Computed values

When B at a vacancy trap on the N sublattice of tantalum(III) nitride (TaN) (P-62m, #189) (B next to 5 Ta, including the vacancy's formation, B taken from α-rhombohedral B, removed N referred to the pure element) is calculated with RPBE on rescaled r2SCAN geometries (remark: not checked against measurements), the solution energy (without zero-point energy) is 1.66 eV.

When phosphorus hopping between interstitial positions in titanium disilicide (TiSi2) (Cmcm, #63) (at rest P takes a site of Si and pushes that atom out, at the highest saddle for diffusion in three dimensions, P next to 5 Si and 4 Ti, host Si displaced off the lattice sites) is calculated with r2SCAN, the shortest P-Si distance is 2.12 Å, the shortest P-Ti distance is 2.47 Å and the distance of P from the nearest ideal Si site (a vacated one) is 1.15 Å.

We ran harmonic transition-state theory on r2SCAN+rVV10//rev-vdW-DF2 on the dissociation of adsorbed SiH2I2 into adsorbed SiH2I and I on the Br-covered, Si-terminated NbSi2(10-12) surface (6.5 Br nm⁻²) (1.53 nm² cell) (remark: the same calculation in rev-vdW-DF2 missed its lab check on clean surfaces' barriers; the surface itself rearranges; the layer rearranges into a higher form than its reference, and a lower one may exist; the barrier may be too low, as DFT didn't follow the whole path) and found that its log10 of the forward rate constant in s⁻¹ (200 °C) is -7.1, its log10 of the forward rate constant in s⁻¹ (300 °C) is -3.8, its log10 of the forward rate constant in s⁻¹ (400 °C) is -1.4, its log10 of the backward rate constant in s⁻¹ (300 °C, per site at unit coverages) is 1.0 and its log10 of the reaction probability per collision from the gas (300 °C, if the layer doesn't block it) is -16.9.

We ran LAK on r2SCAN geometries on an O atom (bonded to 2 In and 1 Ga; 3.04 Å from the defect) at an O vacancy holding one H (charge +1; as H on metal; the missing O was bonded to 1 In and 2 Ga; nearest metals Ga at 1.6 Å, In at 2.1 Å, Ga at 2.1 Å, In at 3.5 Å and Ga at 3.7 Å) in amorphous InGaO_x (In/Ga = 1/1) (remark: such values missed their lab check; a learned potential made the glass) and found that its quadrupole coupling C_Q of ¹⁷O is 2.62 MHz.

We ran r2SCAN ΔSCF on a Ru atom (bonded to 1 O at 1.93 Å and 9 Ru at 2.55 to 2.75 Å; bonded to the added O; 4.1 Å into the electrode from the electrode's other outer plane) at interstitial O (3.5 Å into the electrode from the electrode's outer plane) in a stack of amorphous SiO2 film with Ru(0001) top and bottom electrodes and 1.1 × 10¹⁴ cm⁻² of extra oxygen (remark: atoms' shifts narrowly missed their lab check; one small model of the interface) and found that its difference of the Ru 3d binding energy from that of gaseous RuO4 (the solid's counted from the Fermi level, and the gas's from the vacuum level) is -14.93 eV and its core-level Ru 3d binding-energy shift (relative to the mean line inside the electrode without the defect) is 0.19 eV.

When C on O's site next to La on Hf's site in monoclinic HfO2 (P21/c) (on the O site with 3 Hf neighbours at a mean 2.08 Å, net spin 2 μB at charge +1 and 1 μB at charge 0, in a metastable form at charge 0) is calculated with HSE06 (remark: it has rearranged away from the named sites; one charge is never the lowest (negative U); such barriers missed their lab check, and real ones can be far lower), the classical capture barrier from the configuration-coordinate curves (electron capture at charge +1) is 0.94 eV and the Marcus capture barrier (electron capture at charge +1) is 0.48 eV.

We ran r2SCAN on decohesion at a (100) layer of interstitial boron atoms in copper (Cu) (Fm-3m, #225) (3.92 B per nm² or 1 per 4 primitive cells of the plane, neutral cell, cut between atomic planes 1.79 Å apart) and found that its rigid separation energy (at a rigid opening of 0.25 Å) is 0.288 J/m², its rigid separation energy (at a rigid opening of 0.45 Å) is 0.708 J/m², its rigid separation energy (at a rigid opening of 0.5 Å) is 0.819 J/m², its rigid separation energy (at a rigid opening of 0.65 Å) is 1.149 J/m², its rigid separation energy (at a rigid opening of 0.9 Å) is 1.643 J/m² and its rigid separation energy (at a rigid opening of 1.4 Å) is 2.335 J/m².

We ran r2SCAN on a vacancy of P in zinc-blende GaP (F-43m) (net spin 0 μB at charge +1 and 1 μB at charge 0) (remark: one charge is never the lowest (negative U)) and found that its mass-weighted displacement ΔQ between the charge states (+1/0) is 6.87 amu^½ Å and its largest displacement of an atom between the charge states (+1/0) is 0.62 Å.

We ran PBEsol on the band of the rock of CH3 bonded to Al (mixed with the motion of the slab's own bonds; 3 modes per cell) at the reacting site after the step O-SiMe3* + AlMe3 → O-AlMe2* + SiMe4 (earlier: SiMe3(NMe2) binds at O-H and loses NMe2 as HNMe2) on alpha-cristobalite SiO2 (101) surface carrying 4.9 × 10¹⁴ single silanols/cm² (1.6 nm² cell) (remark: not checked against measurements; the product may have lower forms; less sure, as it couples to atoms that were held) and found that its infrared intensity (per cell, field normal to the surface) is 8.6 km/mol.

We ran HSE06 on r2SCAN geometries on an O atom (bonded to 2 Ga and 1 Zn; to 3 Ga without the defect; 1.51 Å from the defect) at an O vacancy (charge +2; the missing O was bonded to 1 Ga and 2 Zn; nearest metals Zn at 1.8 Å, Ga at 1.9 Å, Zn at 2.2 Å, Ga at 3.1 Å and Zn at 3.4 Å) in amorphous Ga-Zn oxide (Ga:Zn = 1:2) (remark: such values missed their lab check; a learned potential made the glass; includes a lasting rearrangement of the glass) and found that its quadrupole coupling C_Q of ¹⁷O is 6.11 MHz.

When Sc on Ga's site next to Zn on Ga's site in wurtzite GaN (P63mc) (charge 0, spin 1/2, about Cs symmetry, nucleus: Ga with 4 N at 1.93 to 1.96 Å, 1.95 Å from the atom with the most spin) is calculated with PBEsol on HSE06 geometries (remark: the isotropic part lacks core polarization), the isotropic ⁶⁹Ga hyperfine coupling a is -46.5 MHz and the axial ⁶⁹Ga hyperfine coupling b (A∥ = a + 2b) is 1.65 MHz.

When a Zr atom (bonded to 5 O at 2.01 to 2.19 Å; 2.1 Å from the defect's centre; 3.0 Å into the orthorhombic Hf0.5Zr0.5O2 from the electrode's outer plane that the polarization points away from) at an O vacancy (4.0 Å into the orthorhombic Hf0.5Zr0.5O2 from the electrode's outer plane that the polarization points away from) in a stack of orthorhombic Hf0.5Zr0.5O2 between TiN(111) electrodes with 5.6 more O per nm² is calculated with r2SCAN ΔSCF (remark: atoms' shifts narrowly missed their lab check; one small model of the interface; the oxide has a head-to-head domain wall; a final state screened by an electron from the metal, up to 1 eV under the poorly screened one; the oxide's binding energies are probably too high), the difference of the Zr 3d binding energy from that of gaseous ZrF4 (the solid's counted from the Fermi level, and the gas's from the vacuum level) is -9.62 eV.

When an aluminum atom occupying a hafnium lattice site next to an aluminum atom occupying a zirconium lattice site in hafnium zirconate (HfZrO4) (Pc, #7) (polar orthorhombic phase, Hf and Zr in alternate (001) planes, charge -1, spin 1/2, about C1 symmetry, nucleus: Zr with 7 O at 2.01 to 2.40 Å, 2.4 Å from the atom with the most spin) is calculated with HSE06 (remark: this charge is never the stable one), the quadrupole coupling eQVzz/h of ⁹¹Zr is -51.9 MHz, the field-gradient asymmetry η is 0.43, the net spin on the atom (in its Voronoi cell) is -0.007 electrons, the net s spin on the atom (in its PAW sphere) is -0.001 electrons and the net d spin on the atom (in its PAW sphere) is -0.005 electrons.

We ran harmonic transition-state theory on RPBE//rev-vdW-DF2 on the reaction HCOOH* → CHOH* + O* on Ir(111) precovered with 1.9 (MeCp) per nm² (1.61 nm² cell) (remark: the reactant is unbound in this method, so this means little) and found that its log10 of the forward rate constant in s⁻¹ (200 °C) is 2.1, its log10 of the forward rate constant in s⁻¹ (300 °C) is 3.8 and its log10 of the forward rate constant in s⁻¹ (400 °C) is 5.0.

We ran r2SCAN on Ru substituting for Ni at the coincidence interface of NiAl(110) with Ta-terminated WC-type TaN(0001) (one solute atom per 1.51 nm², matched at 13:20 surface cells, rotated by 16.1°, TaN strained by 1.5% and -0.6%) (remark: not checked against measurements; an idealized interface, with no sites tried inside the TaN; the host has moments that may be an artifact; the conductor would break within itself first) and found that its free-surface segregation energy from a substitutional site in bulk NiAl (negative if bound) (solute on the NiAl fracture surface) is 0.03 eV.

When the aqueous cleavage of the Si-O bond of Si(SiH3)3-OH (a cluster model of silicon) by OH⁻ (3 further explicit waters, etchant at 1 mol/L, associative path) is calculated with B3LYP-D4/C-PCM (remark: this method missed its lab check), the Gibbs energy rise at 25 °C (between the two points that set ωB97M-V's barrier) is 70.3 kJ/mol.

We ran rev-vdW-DF2//r2SCAN+rVV10 on the etch step Br2(g) → Br (on 1 C and 1 Si) + Br (on 1 Si) (Br2 breaking its Br-Br bond) on clean 4H-SiC(11-20) (1.07 nm² cell) (remark: not checked against measurements) and found that its activation barrier (from the adsorbed state) is 0.00 eV, its transition-state energy (relative to the separated reactants) is -1.41 eV and its reverse barrier is 0.57 eV.

We ran r2SCAN on interstitial Li in amorphous HfSiO4 (Fermi level at mid-gap) (remark: not checked against measurements; a learned potential made the glass) and found that its most stable charge state is 1 e.

When a lithium atom occupying a zinc lattice site next to a nitrogen atom occupying an oxygen lattice site in indium gallium zinc oxide (InGaZnO4) (P2/m, #10) (with its cations ordered, on the O site with 2 Ga + 2 Zn neighbours at a mean 2.03 Å, net spin 2 μB at charge +2 and 1 μB at charge +1, in a metastable form at charge +2) is calculated with DD-r2SCAN (remark: one charge is never the lowest (negative U); such values missed their lab check), the emission width at 0 K (electron capture at charge +2) is 0.50 eV.

We ran HSE06 on r2SCAN geometries on a Ga atom (bonded to 4 O; 3.27 Å from the defect) at interstitial H (charge -1; as H on metal; nearest metals Ga at 1.6 Å, Zn at 2.5 Å, Zn at 3.0 Å, Zn at 3.1 Å and Zn at 3.2 Å) in amorphous Ga-Zn oxide (Ga:Zn = 2:1) (remark: such values missed their lab check; a learned potential made the glass; usually not the lowest form at this charge) and found that its quadrupole coupling C_Q of ⁷¹Ga is 11.1 MHz.

When the reaction Rh(CH2CHCH2)3(g) + 3/2 CH3OH(g) → Rh(s) + 3 CH3CHCH2(g) + 3/2 HCHO(g) is calculated with ωB97M-V with measured sublimation enthalpies (remark: this method missed its lab check), the reaction enthalpy at 298 K is -1.04 eV.

When a Ga dangling bond (backed by two As and one O) with Si in place of the Ga near the interface of Al2O3 on cation-terminated In0.5Ga0.5As(001) (0.3 Å into the In0.5Ga0.5As from interface 2, the lower cation-terminated (001) face of In0.5Ga0.5As against Al2O3) is calculated with r2SCAN (remark: one site in one model; the same calculation in HSE06 missed its lab check), the transition level above valence band of In0.5Ga0.5As (+2/+1) is 0.05 eV.

We ran r2SCAN on InAs (F-43m) with Sb on 6.25% of the As sites (1.1×10²¹ cm⁻³) (periodic array of neutral dopants, at the undoped r2SCAN+rVV10 lattice, no spin-orbit coupling) (remark: not checked against measurements) and found that its shift of the valence band edge on doping (aligned at the host's cores) is 0.062 eV, its spectral weight kept by the valence band edge is 97 %, its share of the valence band edge on Sb is 10 %, its shift of the conduction band edge on doping (aligned at the host's cores) is 0.094 eV, its spectral weight kept by the conduction band edge is 98 % and its share of the conduction band edge on Sb is 2.5 %.

We ran ωB97M-V/C-PCM//B3LYP-D4 on the aqueous cleavage of the Ge-Si bond of Ge(OH)2-Si on an edge of a ten-atom cage cut from silicon and capped with H, as on a (100) face, with Si elsewhere (a cluster model of SiGe) by HF (3 further explicit waters, etchant at 1 mol/L, a second alternative to the lowest path found, direct path with no adduct) (remark: this method missed its lab check; ωB97M-V's barriers for Ge and SiGe are far above those from measured etch rates) and found that its Gibbs energy barrier at 25 °C (largest rise from the reactants or any minimum reached first) is 152.8 kJ/mol.

When the reaction CH3OH* → CH2OH* + H* on Mo(110) precovered with 3.6 PF3 per nm² (1.12 nm² cell) is calculated with rev-vdW-DF2 (remark: this method missed its lab check on clean surfaces' barriers; any barrier to entering the layer is left out), the energy of the transition state relative to the gas-phase reactant is -0.43 eV.

We ran r2SCAN with a full core hole on an O atom (neighbours Zn at 1.98 Å (which has 4 O), In at 2.14 Å (5 O), In at 2.15 Å (6 O), In at 2.39 Å (5 O)) in amorphous InZnO_x (In/Zn = 5/1) (defect-free, quenched sample 3, 1 eV broadening, energy scale calibrated to ZnO's measured peak) (remark: such values missed their lab check; a learned potential made the glass) and found that its onset of the O K-edge absorption (where the cross-section reaches 0.25 Mb) is 531.30 eV, its centroid of the O K-edge absorption (over 528 to 548 eV) is 538.37 eV, its peak energy of the O K-edge absorption (1st of 4 peaks) is 533.1 eV, its peak energy of the O K-edge absorption (2nd of 4 peaks) is 535.3 eV, its peak energy of the O K-edge absorption (3rd of 4 peaks) is 538.4 eV and its peak energy of the O K-edge absorption (4th of 4 peaks) is 543.1 eV.

When a Si atom (in SiH3; bonded to 3 H, and to O of the surface) of reacted Si2H6 (split into SiH3 (on O) and SiH3 (on La)) on bare hexagonal La2O3(0001) (coverage 0.83 per nm²) is calculated with PBEsol ΔSCF on r2SCAN+rVV10 geometries (remark: its lab check passed, but had no case like this; other products may be lower; a little less sure, as it converged slowly), the core-level Si 2p3/2 binding energy (from the vacuum level of the adsorbate-free surface, calibrated to one measured line) is 105.71 eV.

We ran TASK on an In vacancy near the interface of In0.5Ga0.5As strained in-plane to the InP(001) lattice (5.1 Å into the In0.5Ga0.5As from interface 1, at a site bonded to 4 As) (remark: one site in one model; the defect moves or rebonds away from this site; the same calculation in HSE06 missed its lab check) and found that its effective correlation energy U (charge -1) is 0.44 eV.

We ran r2SCAN on boundary diffusion of S in hcp Ru along the (10-11)[1-210] symmetric tilt boundary (remark: this method missed its lab check) and found that its segregation energy from its most stable site in bulk Ru (negative if bound) is -1.07 eV.

When 2H-WSe2 (P63/mmc) with Mo on 4.17% of the W sites (6.7×10²⁰ cm⁻³) (bulk layered crystal, periodic array of neutral dopants, at the undoped r2SCAN+rVV10 lattice, no spin-orbit coupling) is calculated with r2SCAN on r2SCAN+rVV10 geometries (remark: the same calculation in HSE06 missed its lab check), the calculated change in the band gap on doping (between the host-like band edges) is -0.006 eV.

When a magnesium atom occupying a silicon lattice site in zirconium disilicide (ZrSi2) (Cmcm, #63) (the lowest of the inequivalent sites, rich limits set by the pure elements or spontaneous vacancies, ignoring other compounds) is calculated with r2SCAN (remark: not checked against measurements), the solution energy (Zr-rich, Mg from bulk Mg) is -0.22 eV and the solution energy (Si-rich, Mg from bulk Mg) is 0.57 eV.

When an O atom (bonded to 3 In; 3.56 Å from the defect) at interstitial H (charge -1; as H on metal; nearest metals Ga at 1.6 Å, In at 2.4 Å, In at 3.1 Å, In at 3.3 Å and Ga at 3.6 Å) in amorphous In-Ga oxide (In:Ga = 3:1) is calculated with LAK on r2SCAN geometries (remark: such values missed their lab check; a learned potential made the glass; usually not the lowest form at this charge; includes a lasting rearrangement of the glass), the quadrupole coupling C_Q of ¹⁷O is 5.01 MHz.